First-principles data

Compound & Space group & Theory & Remark & E$_{f}$ [eV atom⁻¹] \\
\hline
Ca6SnS8 & Fm-3m & HSE06 & - & -1.95 \\
Ga$_{4}$Mg$_{4}$NP$_{3}$ & I4mm, tetragonal & PBEsol & - & -0.32 \\
O$_{2}$S$_{2}$Sb$_{4}$SeTe & Cm, monoclinic & SevenNet-0+D3(BJ) (machine-learned potential) & - & -0.62 \\
Na$_{4}$Ni$_{3}$Pd$_{3}$ intermetallic & Cm, monoclinic & HSE06 & doubtful & -0.04 \\
MgTi4InN2 & P-6m2 & r2SCAN & - & -1.12 \\
InPdCu$_{2}$Sn$_{8}$ intermetallic & I4/mmm, tetragonal & MACE-MPA-0 (machine-learned potential) & - & -0.04 \\
GeSb$_{4}$SiZn$_{2}$ & I$\bar{4}$, tetragonal & r2SCAN+D3(BJ) & - & -0.01 \\
TiNi2Ge & P63/mmc & GAM & - & -0.45 \\
GaAuO3 & Cmmm & MS2 & doubtful: it includes the strain energy of another functional's geometry & -0.87 \\
Pb4SiGe3 & Pmm2 & PBEsol & - & 0.26 \\
Ba$_{2}$AlTaO$_{6}$ (barium aluminum tantalum oxide) & P4/mmm, tetragonal & SevenNet-0 (machine-learned potential) & - & -2.99 \\
Sc$_{2}$RuIn intermetallic & P4/mmm, tetragonal & PBEsol & - & -0.60 \\
Al$_{3}$CuGaInO$_{8}$ & R3m, rhombohedral & HSE06 & doubtful: it includes the strain energy of another functional's geometry & -2.35 \\
Tl4SSe & C2/m & r2SCAN-L & doubtful: it includes the strain energy of another functional's geometry & -0.44 \\
ScTi$_{2}$Zn$_{6}$ intermetallic & P6/mmm, hexagonal & r2SCAN & - & -0.27 \\
MnNiPdS$_{6}$ (manganese nickel palladium sulfide) & P312, trigonal & r2SCAN+rVV10 & not the ground state & -0.52 \\